Calculated properties

* Zn2SiO4 [Pbca], O vacancy: the study of a defect in DD-RSH-CAM (with r²SCAN's lattice and size correction) min(ET − EV, EC − ET) for the deepest defect level in DD-RSH-CAM 2.36 eV, DD-RSH-CAM depth of the anion-vacancy donor level below the CBM 2.36 eV